According to PET-OMat-S (machine-learned potential), Ag1 Au1 Ga2 Se4 (space group I-4) has a compression modulus of 54 GPa.
At the PBEsol level, Al1 In4 P5 (space group Imm2) shows a compression modulus of 70 GPa.
According to PBEsol, Al1 Na1 Te2 (space group R-3m) has a compression modulus of 37 GPa.
At the PBEsol level, SrZnSn (space group P63/mmc) shows a compression modulus of 42 GPa.
According to PBEsol, Hg1 Y1 (space group Pm-3m) has a compression modulus of 74 GPa.
According to PBEsol, α-NiS has a compression modulus of 160 GPa. In the lab, it shows a bulk modulus of 156 GPa (NiAs type, diamond-anvil powder XRD).
At the HSE06 level, Ag2 Al1 La1 (space group R-3m) shows a compression modulus of 64 GPa.
According to PBEsol, V2AgPd5 (space group I4/mmm) (remark: not the ground state) has a compression modulus of 194 GPa.
According to PBEsol, Cd3 Mg3 S4 Te2 (space group P3m1) has a compression modulus of 50 GPa.
At the PET-OMat-S (machine-learned potential) level, Au7 V1 (space group Fm-3m) shows a compression modulus of 131 GPa.
At the PBEsol level, O4 Si1 Ti1 (space group P2/c) shows a compression modulus of 262 GPa.
At the r²SCAN level, Nb3Sb (space group Pm-3n) (at 8 GPa) shows a compression modulus of 215 GPa.
At the PBEsol level, Co3 Fe6 Ni1 (space group Amm2) shows a compression modulus of 211 GPa.
At the HSE06 level, Al4 Ga1 Rh1 Sc1 (space group P4/mmm) shows a compression modulus of 108 GPa.
At the rigid-ion Morse (force field) level, Ge4 O9 Sr1 (space group C2) shows a compression modulus of 110 GPa.
According to HSE06, Ca1 Ga1 Rh2 Si1 (space group I4mm) has a compression modulus of 113 GPa.
According to MACE-MPA-0 (machine-learned potential), As2 Lu1 O8 Sc1 (space group I-4) has a compression modulus of 153 GPa.
At the PBEsol level, Mg2TiAl (space group P4/mmm) shows a compression modulus of 72 GPa.
According to PBEsol, Co1 Ru2 W1 (space group P4/mmm) has a compression modulus of 328 GPa.
According to PBEsol, Ag1 Cu1 Fr2 O4 (space group Amm2) has a compression modulus of 31 GPa.
According to PBEsol, Cd1 Mg2 Te4 Zn1 (space group R3m) has a compression modulus of 40 GPa.
According to HSE12s, Mg1 Si2 Sr1 Zn1 (space group I-4m2) has a compression modulus of 61 GPa.
At the r²SCAN level, In1 Na1 Se1 Te1 (space group I212121) shows a compression modulus of 23 GPa.
At the PET-MAD-S 1.6 (machine-learned potential) level, Hf1 N2 Zn1 (space group I-42d) shows a compression modulus of 148 GPa.
At the PET-OMAD-S (machine-learned potential) level, C2 Ga1 P1 Zr4 (space group P-6m2) shows a compression modulus of 140 GPa.
At the PET-MAD-S 1.6 (machine-learned potential) level, La1 Pd1 Pt4 (space group F-43m) shows a compression modulus of 166 GPa.
According to MACE-MPA-0 (machine-learned potential), Ba10 Eu1 La1 (space group I4/mmm) has a compression modulus of 13 GPa.
According to HISS, Sc2Co4BCSi2 (space group Amm2) has a compression modulus of 220 GPa.
According to r²SCAN, S3 Se1 Sn2 Zn2 (space group Cm) (remark: doubtful: it relaxed to a cell whose proportions differ from the given one's by over 8%) has a compression modulus of 15 GPa.
At the PET-MAD-S 1.6 (machine-learned potential) level, C2 Mo1 Si1 (space group R3m) shows a compression modulus of 214 GPa.
According to PET-OMat-S (machine-learned potential), Ga1 Ge1 Mn2 (space group I4mm) has a compression modulus of 125 GPa.
At the LDA level, Lu1 Mg1 N1 O1 (space group P4/mmm) shows a compression modulus of 181 GPa.